Simulation summary

Q: What does r²SCAN give for ordered Mg0.75Zn0.25S (Pmn21, #31)?
A: The net spin moment is 0.00 μB/atom.